FeHf6Te2 (space group P31m, #157), P on the Te site, 1 out of 6 | LAK (remark: doubtful: it includes the strain energy of another functional's geometry) | substitutional energy -1.5 eV
Ga3PAs2 (space group Cc, #9), (010) slab, 11.8 Å thick | DFT-HSE06 | electron affinity (EA) 3.9 eV
Ag2CaLi2As2 (space group R-3m, #166) | PET-OMAD-S (machine-learned potential) | B0 54 GPa
FeV11 (space group Immm, #71), (001) slab, 6.2 Å thick | HISS | work function φ 5.1 eV
LaCuHf2N4 (space group Cmcm), S substituting for N (next to 4 Hf), 1 in 16 | DFT-r2SCAN | lattice parameter along the a axis 3.365 angstrom | unit-cell edge length b 11.03 angstrom | lattice constant c 11.23 angstrom | average distance from the dopant site to its 4 nearest neighbors 2.500 angstrom | relative change in volume per atom 2.795 %
Sc6O (space group P-31m), neutral Sc vacancy, 28-atom cell, Sc-rich | PET-OMat-S (machine-learned potential) | formation energy E_f 1.9 eV
AlGa3AsSb3 (space group P1, #1), Ge on the Sb site (site 2 of 3), 1 out of 12 | DFT-r2SCAN | substitutional energy 0.8 eV
LiCs2Sb (space group Cmcm, #63), Ge on the Sb site, 1 out of 8 | DFT-HSE06 | calculated widest gap in the density of states around EF 0.840 eV | calculated HOMO-LUMO energy gap ΔEHL 0.840 eV | total magnetization of the cell 1 μB | highest spin magnetic moment among all atomic sites 0.291 μB
In3Pd4 (space group R-3, #148), Ag on the In site, 1 out of 12 | DFT-r2SCAN | lattice constant c 5.607 angstrom | average distance from the dopant site to its 14 nearest neighbors 3.000 angstrom | relative change in volume per atom -0.930 %
Cu3Au5 (space group P4/mmm, #123), (110) slab, 6.0 Å thick | DFT-HSE06 | calculated electronic band gap 0.0 eV
MgCN2 (space group R-3m, #166), (11-20) slab, 4.9 Å thick | BLYP | ionization potential 4.9 eV
Ag3NO3Se (space group R3c, #161), Au on the Ag site, 1 out of 12 | r2SCAN+rVV10 | calculated widest gap in the density of states around EF 0.891 eV | calculated HOMO-LUMO energy gap ΔEHL 0.891 eV